1. InN (P6₃mc), Y_In at the inversion domain boundary with the IDB* structure on the (101̄0) plane, defect charge of 0: PBEsol on r2SCAN geometries (remark: not checked against measurements) segregation energy (on the site nearest the fault plane, negative if bound) -0.043 eV
2. WSi₂ (I4/mmm), substitutional Ag impurity at the W site (Ag_W), Δμ_i ≤ 0 and vacancy E_f ≥ 0 as the only bounds on the rich limits, no limits from other compounds: PBEsol on r2SCAN geometries (remark: not checked against measurements; may not be converged with the cell's size) solution energy (W-rich, Ag from bulk Ag) 3.78 eV, solution energy (Si-rich, Ag from bulk Ag) 2.44 eV
3. InGaZnO₄ (P2/m), Zn vacancy defect (Vac_Zn), cation-ordered structure, total magnetic moment 1 μB for q = +1 and 0 μB for q = 0: HISS + one-dimensional multiphonon theory with HSE06 coupling (remark: one charge is never the lowest (negative U); from an extrapolated curve; such values missed their lab check badly, and real capture can be far faster) direct multiphonon capture cross-section at 300 K (hole capture at charge 0) 1.1e-14 cm²
4. monoclinic HfO₂ (P2₁/c), substitutional Sn impurity at the Hf site (Sn_Hf), charge -2, atom: O with 3 Hf at 2.10 to 2.16 Å and 1 Sn at 2.60 Å, 2.6 Å from the defect: r2SCAN ΔSCF (remark: such values missed their lab check) core-level O 1s binding-energy shift (relative to the same site in the perfect crystal) -1.04 eV, core-level O 1s binding-energy shift (relative to the mean over O's sites in the perfect crystal) -0.80 eV, initial-state part of the O 1s shift (relative to the same site in the perfect crystal) -0.86 eV, final-state (screening) part of the O 1s shift (relative to the same site in the perfect crystal) -0.18 eV
5. Al3Ir (P63/mmc), antisite disorder, long-range order parameter 0.00, where 1 is ordered and 0 random: PBEsol (remark: the perfect host distorts too; the lattice partly rebuilt itself on relaxing; a cell changed shape, which a film might not allow; not fully relaxed) typical distance from Ir to the nearest Ir 2.95 Å, typical distance from Ir to the nearest Al 2.46 Å, typical distance from Al to the nearest Al 2.64 Å
6. fluorinated (1̄11) surface of monoclinic ZrO₂ with 18.0 F atoms per nm², reaction Zr(C2H5)3* + F* + Zn(C2H5)2(g) → Zr(C2H5)4* + ZnF(C2H5)(g) at a top Zr atom (originally bonded to already come out onto the surface, 6.4 Å from its site, and has 6 F), reconstructed surface, 1.33 nm² cell: rev-vdW-DF2//r2SCAN+rVV10 (remark: not checked against measurements; includes a rearrangement of the surface; the surface has many rebuilt forms, and lower ones may exist; the surface is metastable, as it has a lower form) reaction energy of the ligand's uptake 1.48 eV
7. adsorbate-free Mo (110) facet, O atom (bonded to C and Si, and to Mo of the surface) of intact adsorbed SiMe3(OEt), 0.89 nm⁻² coverage: r2SCAN+rVV10 bond length O-C 1.45 Å, bond length O-Si 1.71 Å, bond length O-Mo (to the surface) 2.36 Å, height above the adsorbate-free surface's top heavy atom 2.5 Å
8. SiO₂, knocked-on oxygen atom, α-quartz type, PKA coordinated by 2 Si, 180-atom supercell, 0 K, recoil direction [-0.37 -0.63 1 -0.83], 23° from the direction to a bonded neighbor, impact parameter 0.6 Å with the Si atom 1.5 Å ahead, PKA energy 42.8 eV, single trajectory: r2SCAN molecular dynamics number of vacant O sites left 1, number of vacant Si sites left 0.00, number of atoms left out of place (interstitial, shifted or on another element's site) 2, number of atoms that took a like atom's site 0.00, final distance of the struck atom from its site 3.8 Å
9. β-Ga2O3 (C2/m), interstitial Cu, charge +1, no free-carrier scattering, 1e20 defects/cm³, averaged over directions: r2SCAN + T-matrix and Boltzmann transport (remark: this method missed its lab check on dopants that give free carriers; the defect's scattering is probably a little low) lattice thermal conductivity at 300 K (free paths limited by boundaries to 20 nm) 5.38 W/(m K), lattice thermal conductivity at 300 K (free paths limited by boundaries to 100 nm) 8.43 W/(m K), lattice thermal conductivity at 300 K (free paths limited by boundaries to 1000 nm) 12.6 W/(m K)
10. TiF₄ on p(2×2)-O/Ir(111), 0.25 ML O in fcc hollows, molecular adsorption, coverage 0.98 nm⁻²: vdW-DF2 (remark: partly dissociated, with a bond stretched by over 18%; a bond of the surface opens) shortest bond from adsorbate Ti to surface O 1.79 Å
11. a-Al₂O₃ (7.2 OH/nm²), reaction pyrrole → NC4H4* + H* (by N-H scission), 1.11 nm² surface unit cell, gas-phase pressure of 10 Pa: transition-state theory on r2SCAN+rVV10 (remark: this method missed its lab check on sticking probabilities; includes a surface proton's move; one patch of a glass that a learned potential made; the product can fall back, so it assumes a further step that takes 1 s; the slab has a lower form; with estimated vibrations) log10 of the net rate per site in s⁻¹, ignoring competing reactions (150 °C) -16.9, log10 of the net rate per site in s⁻¹, ignoring competing reactions (250 °C) -16.3, log10 of the net rate per site in s⁻¹, ignoring competing reactions (350 °C) -15.9, log10 of the net rate per site in s⁻¹, ignoring competing reactions (450 °C) -15.7
12. 2H-WSe2 (P63/mmc), Cl on Se's site next to N on Se's site, 2H polytype, at the measured lattice, charge 0, atom: N with 3 W at 2.00 Å, part of the defect: PBEsol ΔSCF on r2SCAN geometries (remark: such values missed their lab check) core-level N 1s binding-energy shift (relative to N on Se's site at charge -1) 0.61 eV
13. surface formed by adsorbing HBr on bare AlN(101̄0) at an areal density of 9.7 nm⁻², in-plane supercell area: 0.93 nm2: r2SCAN+rVV10 (remark: a rebuilt layer, which a real surface needn't reach) mean Bader charge (added H bonded to 1 N) 0.40 e, mean H-N bond length (added H bonded to 1 N) 1.026 Å
14. gas-phase bond fission of WO₂Br₂ yielding WO₂Br + Br: B2GP-PLYP-D3(BJ)//ωB97X-D3(BJ) (remark: not checked against measurements) bond dissociation energy at 0 K 4.16 eV
15. F in place of one Co atom 4.0 Å below the ferromagnetic Co(0001) surface: rev-vdW-DF2 (remark: this method missed its lab check on pure metals) substitution energy (F taken from gaseous HF minus ½ H2, Co returned to ferromagnetic solid Co) 3.24 eV
16. adsorbate-free Ru (0001) facet, surface Ru atom (bonded to 9 Ru, and to Cl and Mo of the adsorbate; 0.1 Å above the adsorbate-free surface's top heavy atom) beside the adsorbed product of the step MoOCl4 → MoOCl3* + Cl*, 0.99 nm⁻² coverage: PBEsol ΔSCF on r2SCAN+rVV10 geometries (remark: its lab check passed, but had no case like this; the product may have lower forms) core-level Ru 3d5/2 binding energy (from the Fermi level, calibrated to one measured line) 279.81 eV, core-level Ru 3d5/2 binding-energy shift (relative to the substrate's own line) -0.18 eV
17. amorphous-phase Si₂N₂O, reaction Si-O + HCl → Si-Cl + H-O of one molecule with one Si-O bond, one site selected for a low-lying transition state and product, d(Si–O) = 1.63 Å, ∠Si–O–Si = 120°, attacked Si with 3 O and 1 N neighbors, leaving O with 2 Si: rev-vdW-DF2 on r2SCAN+rVV10 geometries (remark: the same calculation in r2SCAN+rVV10 missed its lab check on reaction energies; a learned potential made the glass; the attacked bond doesn't fully break) reaction energy (from the free gas and the empty glass, negative if favourable) -0.24 eV
18. molybdenum–bismuth neutral-atom pair in isolation, b = 0 trajectory on the lowest electronic state found, as a function of relative translational energy: scalar-relativistic PBE0 (remark: not checked against measurements; lacks spin-orbit coupling, which matters here) distance of closest approach (at 1 eV) 2.113 Å, distance of closest approach (at 3 eV) 2.011 Å, distance of closest approach (at 10 eV) 1.820 Å, distance of closest approach (at 30 eV) 1.582 Å, distance of closest approach (at 100 eV) 1.274 Å
19. H abstraction from adsorbed AlH₂(CH₃CH(CH₃)O), giving AlH(CH₃CH(CH₃)O)* + H*, on Al-terminated Al₃Ti(110): RPBE//rev-vdW-DF2 activation barrier from the adsorbed reactant 0.43 eV, energy of the transition state relative to the gas-phase reactant -1.15 eV
20. xenon–gold neutral-atom pair in isolation, most stable electronic state found, E = 0 for the dissociated atoms: scalar-relativistic ωB97M-V (remark: not checked against measurements) interaction energy (1.5 Å apart) 41.45 eV, interaction energy (1.6 Å apart) 27.38 eV, interaction energy (1.8 Å apart) 11.82 eV, interaction energy (2 Å apart) 4.951 eV, interaction energy (2.2 Å apart) 1.987 eV, interaction energy (2.4 Å apart) 0.753 eV
21. amorphous multicomponent oxide with In, Ga and Zn cations in a mole ratio of 10:1:1, In atom (bonded to 6 O; 2.72 Å from the defect) at interstitial H (charge -1; as a hydroxyl; nearest metals In at 2.6 Å, Ga at 2.7 Å, In at 2.7 Å, In at 3.1 Å and Zn at 3.2 Å): LAK on r2SCAN geometries (remark: such values missed their lab check, which had only other elements; a learned potential made the glass; metals trap two of the electrons, and in HSE06 such forms are almost never as stable as charge +1; includes a lasting rearrangement of the glass; the sign means little, as η is near 1) quadrupole coupling C_Q of ¹¹⁵In -114 MHz
22. gaseous NiBr2, name: nickel dibromide: ωB97M-V//ωB97X-D3(BJ) (remark: not checked against measurements) vertical ionization energy 10.72 eV, adiabatic electron affinity 3.14 eV
23. dissociative attachment (e + MoS → Mo + S⁻, gas phase): r2SCAN-D4//ωB97X-D3(BJ) (remark: not checked against measurements) thermochemical threshold energy at 0 K 1.70 eV
24. pristine TiN(100), reaction Ru(tmm)(CO)3 → Ru(tmm)(CO)2* + CO* (Ru(tmm)(CO)3 = tricarbonyl(trimethylenemethane)ruthenium) at a full inhibitor layer of ethanol (bound by EtOH → C2H5O* + ½ H2; 6.7 per nm²), 1.78 nm² periodic slab model: rev-vdW-DF2//r2SCAN+rVV10 (remark: not checked against measurements; its electronic state is in doubt) activation barrier (from the adsorbed state) 2.51 eV